| formula | system | functional | remark | binding energy (positive if bound) relative to interstitial F 5.7 Å into the 4H-SiC (Fermi level at the VBM of 4H-SiC) [eV] | binding energy (positive if bound) relative to interstitial F 5.7 Å into the 4H-SiC (Fermi level at mid-gap of 4H-SiC) [eV] | binding energy (positive if bound) relative to interstitial F 5.7 Å into the 4H-SiC (Fermi level at the CBM of 4H-SiC) [eV] |
|---|---|---|---|---|---|---|
| complex of added fluorine and a trivalent silicon center (back-bonded to three C) near the interface in SiO2-covered 4H-SiC(11-20) | interface 1, depth 0.8 Å on the 4H-SiC side | r2SCAN meta-GGA | one site in one model; the site was built around H, so may be tight; a lower structure may be missing; not checked against measurements | 5.77 | 6.51 | 5.03 |